DFT results

crystal & space group & system & theory & remark & result \\
\hline
B2NP(11-20) & #160 & 8.7 Å film & HSE06 & - & valence band maximum below the vacuum level 5.25 eV \\
MgCuAg & #74 & - & WC & doubtful: the cell and its end members may not have kept one structure & ΔH_mix relative to MgCu2 (Fd-3m) and MgAg2 (Fd-3m) 33.78 meV per atom \\
Hf6FeSb2 & #189 & - & PBEsol & - & volume 19.9 A^3/atom \\
BeGeAs2 & #160 & - & PBE & - & length of lattice vector a 3.868 Å; unit-cell parameter c 18.90 Å; calculated density 4.707 g/cm3; mean nearest-neighbour distance 2.326 Å; separation of the closest pair of atoms 2.274 Å \\